Compound	Space group	Method	Result	experimental value
BiMgLi2	P4/mmm	PET-OMAD-S (machine-learned potential)	Voigt–Reuss–Hill shear modulus 28.15 GPa; modulus of elasticity (Hill average) 64.72 GPa; elastic tensor component C11 75.21 GPa; elastic tensor component C12 17.17 GPa; elastic tensor component C13 10.40 GPa; elastic tensor component C33 55.21 GPa	-
ZnSiN2	P-6m2	PBE+D3	average volume per atom 11.7 Å^3/atom	-
SnSe2	Fd-3m	PET-OMat-S (machine-learned potential)	enthalpy of formation -0.35 eV atom⁻¹	SnSe2 (P-3m1): formation enthalpy -124.7 kJ/mol (298 K)
LaRu4P12	Im-3	PET-MAD-S 1.6 (machine-learned potential)	average volume per atom 15.6 Å^3/atom	-